Simulation summary

[PBE+D3(BJ)] ordered MoSe1.5Te0.5 in P3m1, -1% uniaxial strain along [11-20]: lattice constant a = 3.328 Å, lattice constant c = 12.98 Å, density = 7.463 g/cm³, mean distance to the nearest neighbour = 2.557 Å, shortest distance from Se to its first shell of neighbours = 2.523 Å, longest distance from Se to its first shell of neighbours = 2.542 Å
[DFT-PBE] ordered Sn0.5Ge0.5Sb2Te4 in Cm, +2% uniaxial strain along [001]: lattice constant a = 13.78 Å, lattice constant b = 6.149 Å, lattice constant c = 12.69 Å, density = 5.748 g/cm³, mean distance to the nearest neighbour = 2.873 Å, shortest distance from Sn to its first shell of neighbours = 2.912 Å